DFT results

* In1 Ni6 Zn1 in P6̄m2: GGA-PBEsol average volume per atom 11.8 A^3/atom
* S2 Se2 Sn1 Zr1 in Cm: r2SCAN+D3(BJ) average volume per atom 24.7 A^3/atom
* ordered Hf₀.₅Zr₁.₅MoSi₂ in Amm2, (001) in-plane biaxial strain of +2%: GGA-PBEsol calculated bandgap 0.00 eV
* As1 Br1 Cl2 Hg3 in Pm: HSE calculated Eg^dir 1.089 eV
* VB2 in R-3m: r²SCAN calculated bandgap 0.00 eV; vs expt.: VB2 (P6/mmm): band gap 0 eV (a metal, no gap)
* C₁₀H₁₈ in P2₁/c, P = 1 GPa: SCC-DFTB+LJ (tight binding) (remark: doubtful) harmonic mean of the directional hole effective masses 5.099 m_e
* Ag5PO4F2 in Amm2, -1.5% uniaxial strain along [100]: r²SCAN strain energy per atom 0.766 meV atom⁻¹, applied uniaxial stress (σ > 0 for tension) -1.168 GPa
* Mo4 Ta1 Ti1 in Cmmm: AM05 (remark: doubtful: it includes the strain energy of another functional's geometry) E_form -0.17 eV per atom
* Ge6 Pd6 Ti1 in P6/mmm: HSE near-Fermi-level density of states (DOS, window half-width ≈ 0.4 eV) 0.352 states/eV per atom, spin polarization near the Fermi level 17.67 %, largest local magnetic moment (spin contribution) 1.175 μB
* As1 C2 Cd1 Ti4 in P6̄m2: SevenNet-0 (machine-learned potential) E_form -0.80 eV per atom
* Mg4ZnGa in P4/mmm, +1.5% uniaxial strain along [100]: r²SCAN average volume per atom 19.6 A^3/atom
* ordered Hf₀.₅Zr₀.₅Mn₂ in F4̄3m, noncollinear tetrahedral spin configuration: WC near-Fermi-level density of states (DOS, window half-width ≈ 0.2 eV) 1.698 states/eV per atom, largest local magnetic moment (spin contribution) 0.191 μB